Calculated properties

crystal, system, functional, remark, result
OH-terminated amorphous InGaZnO4 (6.9 OH nm⁻²), "Zr atom (in C6H16N2Zr; bonded to 2 N, and to 2 O of the surface) of the adsorbed product of the step O-H* + O-Zr(NEtMe)3* → (O)2Zr(NEtMe)2* + HNEtMe (earlier: Zr(NEtMe)4 binds at O-H and loses NEtMe as HNEtMe), adsorbed at a surface density of 0.86 × 10¹⁴ per cm²", r²SCAN+rVV10, "one small patch, and a learned potential made the glass; the surface is metastable, as it has a lower form; the product may have lower forms", smallest bond length d(Zr–N) 2.06 angstrom; longest Zr–N bond length 2.09 angstrom; adsorbate–surface Zr–O bond length 1.95 angstrom; vertical offset Δz from the highest non-H atom of the pre-adsorption surface 0.9 angstrom
α-cristobalite SiO2(101) with 4.9 single silanols per nm², "Zr atom (in C6H17N3Zr; bonded to 3 N, and to 2 O of the surface) of the adsorbed product of the step O-Zr(NMe2)3* + H → O-Zr(NMe2)2(NMeCH2)* + H2 (earlier: Zr(NMe2)4 binds at O-H and loses NMe2 as HNMe2), coverage 0.61 per nm²", r²SCAN+rVV10, the product may have lower forms, smallest bond length d(Zr–N) 2.04 angstrom; longest Zr–N bond length 2.15 angstrom; d_min(Zr_ads–O_surf) 2.01 angstrom; longest Zr–O(surf) bond length 2.53 angstrom; vertical offset Δz from the highest non-H atom of the pre-adsorption surface 1.3 angstrom
clean Cu(111), "Zr atom (bonded to 4 N, and to Cu of the surface) of intact adsorbed Zr(NMe2)4, adsorbed at a surface density of 0.67 × 10¹⁴ per cm²", r²SCAN+rVV10, -, smallest bond length d(Zr–N) 2.05 angstrom; longest Zr–N bond length 2.16 angstrom; adsorbate–surface Zr–Cu bond length 3.04 angstrom; vertical offset Δz from the highest non-H atom of the pre-adsorption surface 2.8 angstrom
Ge(100)-(2×1) slab with one OH at the same end of every dimer in a row and one H at the opposite end, "Zr atom (in C6H18N3Zr; bonded to 3 N, and to O of the surface) of the adsorbed product of the step O-H* + Zr(NMe2)4 → O-Zr(NMe2)3* + HNMe2, adsorbed at a surface density of 0.78 × 10¹⁴ per cm²", r²SCAN+rVV10, the product may have lower forms, smallest bond length d(Zr–N) 2.04 angstrom; longest Zr–N bond length 2.10 angstrom; adsorbate–surface Zr–O bond length 1.96 angstrom; vertical offset Δz from the highest non-H atom of the pre-adsorption surface 1.8 angstrom